Computed values

slab model of the orthorhombic Pca21 Hf₀.₅Zr₀.₅O₂ (111) surface (free-standing, 10 cation layers), c as the polar axis, Hf layers alternating with Zr layers, 45 Å² surface cell with 4 H₂O added to each side and 1 H⁺ removed from the positive side and placed on the negative side
functional: r2SCAN+rVV10
remark: not checked against measurements
spacing between cation layers 1 and 2 (counted from the polarization's positive face): 2.933 Å
spacing between cation layers 2 and 3 (counted from the polarization's positive face): 2.940 Å
spacing between cation layers 3 and 4 (counted from the polarization's positive face): 2.947 Å
spacing between cation layers 4 and 5 (counted from the polarization's positive face): 2.948 Å
spacing between cation layers 5 and 6 (counted from the polarization's positive face): 2.948 Å
spacing between cation layers 6 and 7 (counted from the polarization's positive face): 2.949 Å

8-cation-layer free-standing (100) slab of NaCl-type GaN (Fm-3m), 2×2 supercell, 2 H₂O adsorbed on each surface per 36 Å² cell
functional: r2SCAN+rVV10
remark: not checked against measurements; it may have no barrier to the lower form; only metastable
spacing between cation layers 1 and 2 (counted from the surface, mean of both faces): 2.502 Å
spacing between cation layers 2 and 3 (counted from the surface, mean of both faces): 2.107 Å
spacing between cation layers 3 and 4 (counted from the surface, mean of both faces): 2.103 Å
spacing between cation layers 4 and 5 (counted from the surface, mean of both faces): 2.109 Å

slab model of the tetragonal HfO₂ (112) surface (P42/nmc, free-standing, 7 cation layers), clean slab, indexed to a 3.6 × 3.6 × 5.2 Å bulk cell
functional: r2SCAN+rVV10
remark: not checked against measurements
spacing between cation layers 1 and 2 (counted from the surface, mean of both faces): 1.464 Å
spacing between cation layers 2 and 3 (counted from the surface, mean of both faces): 2.083 Å
spacing between cation layers 3 and 4 (counted from the surface, mean of both faces): 1.757 Å